Calculated properties

β-silicon nitride, Si-H pair (Si_N–H_i), charge -1, spin 1/2, on the N site with 3 Si at a mean 1.74 Å, about C1 symmetry, nucleus: Si with 4 N at 1.71 to 1.74 Å, 4.75 Å from the atom with the most spin by r²SCAN on HSE06 geometries (remark: this charge is never the stable one; the isotropic part lacks core polarization) → ²⁹Si Fermi contact term -23.1 MHz, axial spin-dipolar term b of the ²⁹Si A-tensor (A∥ = a_iso + 2b) -1.31 MHz
diamond cubic silicon (space group #227), Cd on a lattice site, charge -1, spin 1/2, about Cs symmetry, nucleus: Si with 4 Si at 2.34 to 2.36 Å, 6.12 Å from the atom with the most spin by r²SCAN on HSE06 geometries (remark: sensitive to the k-mesh; the isotropic part lacks core polarization) → ²⁹Si Fermi contact term -10.0 MHz, axial spin-dipolar term b of the ²⁹Si A-tensor (A∥ = a_iso + 2b) -2.96 MHz
zincblende silicon carbide, vacancy-H pair (V_Si–H_i), 3C polytype, charge -1, spin 1, about C3v symmetry, nucleus: Si with 4 C at 1.83 to 1.91 Å, 1.83 Å from the atom with the most spin, mean of 3 alike by DD-PBE0 on HSE06 geometries (remark: the isotropic part lacks core polarization) → ²⁹Si Fermi contact term 11.7 MHz, axial spin-dipolar term b of the ²⁹Si A-tensor (A∥ = a_iso + 2b) 0.07 MHz